Calculated properties

When the reaction O(g) → O(surface) on O-covered Al(100) at a coverage of 12.6 O atoms/nm², starting from the clean surface (1.27 nm^2 surface supercell) is calculated with r2SCAN+rVV10 (remark: this method missed its lab check; a rebuilt layer, which a real surface needn't reach), the mean energy of reaction for building up this coverage from zero is -7.91 eV.

We ran rev-vdW-DF2//r2SCAN+rVV10 on the reaction 1/2 O2(g) → O(surface) on TiN(100) slab, initially bare, with O surface coverage of 8.4 atoms per square nanometre (0.71 nm^2 surface supercell) (remark: not checked against measurements; a rebuilt layer, which a real surface needn't reach; the slab may be too thin) and found that its mean energy of reaction for building up this coverage from zero is -3.13 eV and its average reaction energy from 5.6 per nm² to this coverage is -3.15 eV.

We ran LC-ωPBE-D3(BJ)/SMD//B3LYP-D4 on Ge–Ge bond cleavage by water in the Ge cluster model GeH(GeH₃)₂-GeH₃ in the aqueous phase (direct reaction in pure water with 3 more waters included explicitly, no intermediate adduct) (remark: this method missed its lab check; the change with temperature is unreliable; rough, as its top isn't a saddle; ωB97M-V's barriers for Ge and SiGe are far above those from measured etch rates) and found that its per-bond log10 TST rate (rate in s⁻¹) in water alone at T = 80 °C is -16.4 and its per-bond log10 TST rate (rate in s⁻¹) in water alone at T = 160 °C is -12.3.

When the reaction Al* + 3 F* + 2 THF(g) → Al vacancy + AlF3(THF)2(g) at a top Al atom (originally bonded to 5 F) on α-AlF₃(011̄2), 5c site (1.92 nm^2 surface supercell) is calculated with ωB97M-V//r2SCAN+rVV10 (remark: not checked against measurements), the overall reaction energy per atom removed is 2.92 eV.

When the gas-phase ligand exchange MoO2Cl2 + AlH(CH3)2 → MoH(O)2Cl + Al(CH3)2Cl is calculated with transition-state theory with Eckart tunneling on ωB97M-V//ωB97X-D3(BJ) (remark: not checked against measurements; in ωB97M-V at 300 °C it's limited by collisions, so only an upper bound; overstated, as the saddle lies below the reactants), the log10 k at 100 °C (high-pressure limit, k in cm³ molecule⁻¹ s⁻¹) is -9.5, the log10 k at 200 °C (high-pressure limit, k in cm³ molecule⁻¹ s⁻¹) is -9.4, the log10 k at 300 °C (high-pressure limit, k in cm³ molecule⁻¹ s⁻¹) is -9.4 and the log10 k at 400 °C (high-pressure limit, k in cm³ molecule⁻¹ s⁻¹) is -9.4.

When interstitial F in amorphous InGaZnO4 (charge -1, as a fluoride ion, with F bonded to In at 2.12 Å, In at 2.12 Å) is calculated with r²SCAN (remark: a learned potential made the glass), the highest harmonic wavenumber of the defect with the host atoms frozen is 457 cm^-1 and the QTAIM charge of that F atom is -0.80 e.

When CH₄ adsorbed at the bare (100) facet of MgO (molecular adsorption, coverage 0.71 nm⁻²) is calculated with r2SCAN+rVV10, the net atoms-in-molecules (Bader) charge on the adsorbate is -0.03 e and the vacuum energy level shift on adsorption is -0.05 eV.

When gaseous ScI2(OH) (name: hydroxodiiodoscandium) is calculated with ωB97M-V//ωB97X-D3(BJ), the positive-ion energy change on relaxing from the neutral's geometry (ion undergoes rearrangement) is -0.69 eV and the energy of the optimised anion relative to the vertically formed anion is -0.29 eV.